Simulation summary

Formula	Symmetry	Case	Theory	Remark	Result
2-atom Ta cluster on the bare MgO(100) surface	-	lowest form found, unreacted with the surface	rev-vdW-DF2	the same calculation in r2SCAN+rVV10 missed its lab check	energy gain per atom on clustering of isolated adatoms (positive if clustering is favorable) 2.06 eV; energy to remove one atom from the cluster as an isolated adatom 4.13 eV; energy per atom relative to the bulk metal 4.29 eV; cluster binding energy per atom with respect to atoms in vacuum (> 0 if bound) 3.97 eV
CH2NCH adsorbed on Si-terminated tetragonal WSi2(112)	-	-	rev-vdW-DF2	this method missed its lab check	formation energy taking CH₄(g), NH₃(g) and H₂(g) as reference states 2.27 eV
GaN(000-1) with co-adsorbed H on surrounding sites	-	reaction CH3* → CH3(g) (desorption of a radical) at a surface N atom, H on three top atoms in four, a neighbouring N bears H, 1.05 nm² cell	RPBE//r2SCAN+rVV10	not checked against measurements	energy cost of desorption 3.25 eV
F-for-O substitution in amorphous In-Ga oxide with 3 In to every 1 Ga	-	at an O site originally bonded to Ga at 2.01 Å, In at 2.07 Å, In at 2.08 Å, In at 2.28 Å, Fermi level at the conduction band minimum, against ½F2 and ½O2	DD-PBE0	a learned potential made the glass; not checked against measurements; one site in one model	ΔE_f (charge +1) -0.64 eV
single Ir adatom at a B-type step on Ir(111) with Sb in every other edge site	-	-	transition-state theory on PBEsol with r2SCAN+rVV10's prefactor	the same calculation in r2SCAN+rVV10 missed its lab check on barriers; the adatom is metastable, as it's lower once it enters or rearranges the surface; the added element's arrangement is assumed	hopping rate per path along the step edge, at its foot, at 25 °C 0.0053 s⁻¹; hopping rate per path along the step edge, at its foot, at 100 °C 4.5 s⁻¹; hopping rate per path along the step edge, at its foot, at 250 °C 9700 s⁻¹; hopping rate per path along the step edge, at its foot, at 400 °C 690000 s⁻¹
TiAl3	I4/mmm	Li migration by the vacancy mechanism, on Al's site, paired with a vacancy of Al	PBEsol on r2SCAN geometries	not checked against measurements; an upper bound; activation energies built on it missed their lab check	activation energy for migration within the (001) plane 1.20 eV; upper bound on the 3D migration barrier 1.54 eV; peak energy of the highest impurity–vacancy exchange step, measured from the most strongly bound impurity–vacancy pair 0.87 eV
an adlayer of acac on Mo(111)	-	1.55 nm² cell, acac: acetylacetonate	RPBE//rev-vdW-DF2	not checked against measurements; a forced packing, past saturation	average formation energy per adsorbate at a coverage of 4.5 nm⁻², relative to gas-phase CH₄, H₂O and H₂ 6.61 eV
amorphous SiO₂ with a surface OH density of 4.1 nm⁻²	-	band of the symmetric C-H stretch of CH3 bonded to Si (2 modes per cell) at the reacting site after the step O-H* + O-SiMe2(NMe2)* → (O)2SiMe2* + HNMe2 (earlier: SiMe2(NMe2)2 binds at O-H and loses NMe2 as HNMe2), 1.5 nm² cell	PBEsol	not checked against measurements; one small patch, and a learned potential made the glass; the product may have lower forms	infrared band strength per cell for out-of-plane polarisation 0.0 km/mol
bare (100) face of TiN	-	surface N atom (bonded to 5 Ti, and to Hf of the adsorbate; level with the adsorbate-free surface's top heavy atom) beside intact adsorbed Hf(OMe)4, coverage 0.86 per nm²	PBEsol ΔSCF on r2SCAN+rVV10 geometries	its lab check passed, but had no case like this	nitrogen 1s electron binding energy below the Fermi level after calibration against a single experimental peak 397.81 eV; N 1s core-level shift with respect to the substrate line 0.38 eV
isolated TiO₂(001) slab of 6 cation layers cleaved from bulk anatase (I41/amd)	-	at +2% biaxial strain, bare	r2SCAN+rVV10	not checked against measurements; the k-mesh can miss a band edge	electron affinity from the bulk CBM, averaged over both surfaces 4.72 eV
monoclinic hafnium oxide	P2₁/c	Hᵢ, charge 0, spin 1/2, about C1 symmetry, nucleus: O with 3 Hf at 2.05 to 2.14 Å and 1 H at 2.18 Å, 2.18 Å from the atom with the most spin	HSE06	this charge is never the stable one	a_iso(¹⁷O) -17.2 MHz; oxygen-17 anisotropic hyperfine constant b, defined by A∥ = a + 2b -4.81 MHz; ¹⁷O NQCC -0.69 MHz; asymmetry parameter η 0.29; ∫(ρ↑ − ρ↓) dV over the atom's Voronoi cell 0.027 electrons; net s-electron spin within the atom's projector augmented-wave sphere 0.002 electrons
beta-silicon nitride	-	nearest-neighbor C_N–P_Si pair, charge -1, spin 1/2, on the N site with 3 Si at a mean 1.74 Å, about Cs symmetry, nucleus: Si with 4 N at 1.71 to 1.75 Å, 2.91 Å from the atom with the most spin, mean of 2 alike	HSE06	this charge is never the stable one; the isotropic part lacks core polarization	isotropic hyperfine constant a(²⁹Si) -12.2 MHz; anisotropic ²⁹Si hyperfine constant b (A∥ = a + 2b) -0.46 MHz
NiSi₂ (nickel disilicide)	-	(110) slab, fluorite structure, unreconstructed, terrace ending in a whole Si-Ni-Si layer, vicinal to (111), lowest-energy edge termination in PBEsol at midway chemical potentials, whose least coordinated atom is Ni with 6 neighbours, stoichiometric	PBEsol	not checked against measurements	work function Φ 4.66 eV
cubic indium oxide	-	Cu_In, in its lowest form at each charge	r2SCAN	the supercell may bias an open shell's anisotropy; not checked against measurements	minimum dE_f/dε over defect orientations for biaxial tensile strain in the (001) plane, q = -1, E_F at the VBM 19 meV/%; (dE_f/dε_∥)_max over orientations, (001) biaxial strain, tension positive, q = -1, E_F = E_VBM 47 meV/%; dE_f/dε for uniaxial stress ∥ [110] (ε > 0 in tension, q = -1, E_F = E_VBM, min. over orientations) -25 meV/%; strain coefficient of the formation energy (tension positive) for uniaxial loading along [110] with free lateral relaxation, most positive over orientations, charge -1, Fermi level at E_V 57 meV/%
non-crystalline InGaZnO₄ formed by cooling at 3 kelvin per picosecond	-	In atom (bonded to 5 O; 3.94 Å from the defect) at an O vacancy holding one H (charge -1; as H on metal; the missing O was bonded to 2 In, 1 Ga and 1 Zn; nearest metals In at 1.3 Å, In at 2.1 Å, Ga at 2.3 Å, Zn at 2.7 Å and Ga at 3.4 Å)	LAK on r2SCAN geometries	such values missed their lab check, which had only other elements; a learned potential made the glass; metals trap two of the electrons, and in HSE06 such forms are almost never as stable as charge +1	C_Q(¹¹⁵In) 165 MHz
bare (110) face of NiAl	-	Mo atom (bonded to 6 F, and to Ni of the surface) of intact adsorbed MoF6, coverage 1.08 per nm²	r2SCAN ΔSCF on r2SCAN+rVV10 geometries	not checked against measurements; partly dissociated, with a bond stretched by over 18%; about the mean of a spin-split line; less sure for a transition metal in a compound	Mo 3d5/2 chemical shift from molybdenum bonded to 6 F in the free MoF₆ molecule, vacuum-referenced by adding the adsorbate-free surface's work function -9.08 eV; initial-state Mo 3d5/2 binding energy shift (vs. Mo bound to 6 F in gaseous MoF₆, work function of the adsorbate-free surface added) -4.19 eV; Mo 3d5/2 binding-energy shift due to final-state effects, relative to molybdenum bonded to 6 fluorine atoms in gaseous MoF₆, after adding the work function of the surface without adsorbates -4.89 eV